Calculated properties

Task: estimate the the study of a defect (r2SCAN, against HSE06's band edges) result for interstitial H in NaAg3HfTe4 (space group P-43m).
Answer: mid-gap defect formation energy in the most favourable chemical-potential limit 1.83 eV

Task: estimate the DFT (r2SCAN) result for Sc6Nb2C7 (space group Fm-3m, no. 225).
Answer: maximum on-site magnetic moment 0.03 μ_B, magnetization 0.05 T and absolute value of the spin polarization at EF 52 %

Task: estimate the DFT (r2SCAN) result for Ta7MoSi16(101) (space group P222, no. 16).
Answer: surface energy σ 1.76 J/m²

Task: estimate the DFT (r2SCAN) result for Sc2SiTe(10-17) (space group R-3m, no. 166).
Answer: work function φ 4.54 eV